In experiments on ZnRh2O4 (Fd-3m), the optical gap is 2.1 eV (absorption onset, p-type) and the band gap is 2.2 eV (spinel, approximate value). At the HSE06 hybrid DFT level, ZnRh2O4 in Fd-3m shows a computed Eg (direct) of 2.92 eV and a computed band gap with SOC of 2.94 eV.

According to r2SCAN meta-GGA, the (100) surface of MnGaSi in P4/nmm has an E_vac − EF of 4.71 eV.

According to r2SCAN meta-GGA, ScNi3Ga2 in P63/mmc has a shear elastic modulus of 71 GPa and an elastic modulus of 183 GPa.

At the r2SCAN+rVV10 level, the (001) facet of Gd3Te4 in I4/mmm, tetragonal shows a surface energy σ of 0.63 J/m².

According to r2SCAN meta-GGA, NbNiAs2 in Pnma has a shear elastic modulus of 84 GPa and an elastic modulus of 215 GPa.

Experimentally, In2Te3 (F-43m) has a formation enthalpy of -47 kcal/mol (298 K). At the rev-vdW-DF2 level, Bi2Te3-type In2Te3 in R-3m shows an E_f of -0.24 eV/atom.

According to AFQMC on cohesion (with the RPA's size correction), GaAl2N3 in Cmc21 has an E_coh (AFQMC) of 5.43 eV/atom and a correlation fraction of the cohesive energy (E_coh^corr/E_coh) of 37 %.

At the HSEsol level, PtGeSe in Pca2_1, orthorhombic shows a net magnetic moment μ of 0.00 μ_B/atom.